Calculated properties

With HSE, we obtain for C substituting for O in NiO (Fm-3m) (1 in 16) (remark: not the ground state; doubtful: the cell's symmetry or starting geometry may have kept it from a lower structure) a computed occupied-unoccupied gap of 0.000 eV.